First-principles data

HSE gives the (101) face of Hf4MoPd (space group P4/mmm, tetragonal) (9.4 Å film) a calculated bandgap of 0.0 eV.
r²SCAN predicts that the (10-10) face of Sc2Zn3Al (space group P6_3/mmc, hexagonal) (13.6 Å film) has a work function of 3.5 eV.
r²SCAN predicts that a neutral vacancy on the iridium sublattice in Mg2NbIr (space group F-43m, cubic) (64-atom cell) has a mean radial shift ⟨Δr⟩ of the defect's first neighbours (negative if inward) of -0.048 angstrom and a maximum change in position of a host atom of 0.148 angstrom.
r²SCAN gives the (100) face of SrMg2Ir2 (space group I4/mmm, tetragonal) (13.1 Å film) a calculated bandgap of 0.0 eV.
GGA-PBEsol gives Mg3VRh4 (space group R-3m, rhombohedral) (remark: without LO-TO splitting) a highest Γ-point phonon frequency of 338 cm⁻¹.
HSE gives the (010) surface of Ag5Cu4 (space group Fmm2) (5.9 Å film) (remark: doubtful: it includes the strain energy of another functional's geometry) a surface energy σ of 0.9 J m⁻².
GGA-PBEsol gives zinc replacing indium (site 2 of 3) in PtIn5 (space group Fmmm, orthorhombic) (1 in 20) an electronic density of states near the Fermi level (within about 0.4 eV) of 0.276 states/eV per atom.
r2SCAN+SOC predicts that zirconium replacing titanium in Ti2Te (space group I4/mmm, tetragonal) (1 in 18) (remark: doubtful: it includes the strain energy of another functional's geometry) has an energy of substitution of 0.1 eV.
r2SCAN+rVV10 gives Cu2Bi2O2SSe (space group P4mm) a me* of 0.26 m_e.
HSE gives gold replacing platinum in Pt4Cu3Al (space group C2/m, monoclinic) (1 in 16) an electronic density of states near the Fermi level (within about 0.4 eV) of 0.268 states/eV per atom.
r2SCAN+D3(BJ)-ATM predicts that GaAlAsSb (space group Pmm2, orthorhombic) has a V/N of 25 Å^3/atom.
r²SCAN predicts that LaPdAgAl2 (space group Cmme, orthorhombic) has an a-axis lattice constant of 6.264 angstrom, a b-axis lattice constant of 6.280 angstrom and a length of lattice vector c of 10.48 angstrom.
rVV10 gives a sheet of Ge2STe (space group Pmc21) (2 layers) a hole effective mass mh* harmonically averaged over directions of 0.433 m_e.
GGA-PBEsol predicts that silver replacing ruthenium (site 2 of 3) in Ru5Ni3 (space group P-6m2, hexagonal) (20% Ag) has an electronic density of states near the Fermi level (within about 0.4 eV) of 1.252 states/eV per atom.
optB88-vdW predicts that the (110) face of NbV2Mo (space group P4/mmm, tetragonal) (8.7 Å film) has an electronic density of states near the Fermi level (within about 0.2 eV) of 1.199 states/eV per atom.
r²SCAN gives the (010) face of Bi3TeSe3 (space group P2_1/m, monoclinic) (6.1 Å film) a work function of 4.6 eV.
r²SCAN predicts that phosphorus replacing nitrogen (next to 2 Fe) in Ac2FeN3 (space group Immm, orthorhombic) (1 in 18) has an a-axis lattice constant of 3.919 angstrom, a b-axis lattice constant of 3.955 angstrom, a length of lattice vector c of 13.18 angstrom, an average distance from the dopant site to its 2 nearest neighbors of 1.961 angstrom and a volume change per atom of 3.629 %.
HISS gives the (110) face of calcium pyrovanadate (space group C2/m, monoclinic) (16.7 Å film) an EA of 2.9 eV.
GGA-PBEsol predicts that a film with its surfaces parallel to the (100) planes of Pt2ZnGa2 (about 14 Å thick (on the ordered crystal's own axes), with Al for the outermost Ga) has a nearest-neighbor distance averaged over all atoms of 2.530 angstrom, a separation of the outermost nuclei along the surface normal of 12.44 angstrom and a minimum distance d_min from a substitution site to any atom in the rest of the slab of 2.513 angstrom.
GGA-PBEsol predicts that aluminum replacing germanium in Ag2In2GeSe6 (space group Cc, monoclinic) (1 in 4) has an energy of substitution of -0.7 eV.
mBEEF gives TiMnO4 (space group I-4m2, tetragonal) a calculated maximum gap around the Fermi energy of 0.947 eV and a calculated HOMO-LUMO gap of 0.947 eV.
vdW-DF-cx gives the (010) surface of Ru2CoNiGe4 (space group Cm) (7.5 Å film) an electronic density of states near the Fermi level (within about 0.2 eV) of 0.598 states/eV per atom.
HSE predicts that Ti2WRh (space group P4/mmm) (remark: doubtful: it includes the strain energy of another functional's geometry) has a formation energy from the elements of -0.5 eV/atom.
PBEsol+DMFT predicts that the (10-11) face of Ni2Se3 (space group R-3c, rhombohedral) (5.0 Å film) has a largest paramagnetic-state d-shell local moment at long times of 0.109 μB, a highest instantaneous on-site magnetic moment of the d electrons of 1.091 μB and a m*/m_band of 1.250.
r2SCAN+SOC gives Hf5C3Sn2 (space group C2/m) an electronic density of states near the Fermi level (within about 0.4 eV) of 0.263 states/eV per atom.
r²SCAN gives a neutral vacancy on the aluminum sublattice (8-fold site) in Ca2ScPt4Al3 (space group P-4m2, tetragonal) (30-atom cell) a mean radial shift ⟨Δr⟩ of the defect's first neighbours (negative if inward) of 0.070 angstrom and a maximum change in position of a host atom of 0.243 angstrom.
r²SCAN gives NbV2Cr21 (space group C2/m, monoclinic) a mean V–neighbor distance (8 nearest neighbors) of 2.480 angstrom and a mean Nb–neighbor distance (8 nearest neighbors) of 2.527 angstrom.
r2SCAN+rVV10 gives a free-standing 2D crystal of Pb3CdSSe3 (space group Imm2, orthorhombic) (1 layer) a me* of 0.24 m_e.
r2SCAN+SOC predicts that the (11-20) face of YbZn2As2 (space group P-3m1, trigonal) (4.1 Å film) (remark: doubtful: it includes the strain energy of another functional's geometry) has a surface energy σ of 0.7 J m⁻².
HSE gives orthorhombic Cu3AsS4 a calculated maximum gap around the Fermi energy of 1.032 eV. Measurements on it find a band gap of 1.3 eV (enargite).
HSE predicts that Sc2SbAsO8 (space group P-1, triclinic) has a lowest photon energy hν with α ≥ 10 μm⁻¹ of 5.361 eV, a 589 nm reflectivity of 11.07 %, a refractive index at 589 nm of 1.997, an extinction coefficient k at 589 nm of 0.000, a refractive index at 193 nm of 2.436 and an extinction coefficient k at 193 nm of 0.514.
GGA-PBEsol predicts that the (001) face of Ti8In (space group I4/mmm, tetragonal) (3.9 Å film) has a surface energy σ of 1.7 J m⁻².